Compound  Space group  Method  K/μ  Longitudinal elastic wave velocity (vl) [km/s]  Transverse elastic wave velocity vt [km/s]  Mean sound velocity vm [km/s]  ΘD [K]  κL,min [W m⁻¹ K⁻¹]
C8H12HgN2S2  C2/c  r2SCAN+rVV10  2.57  3.08  1.56  1.75  240  0.73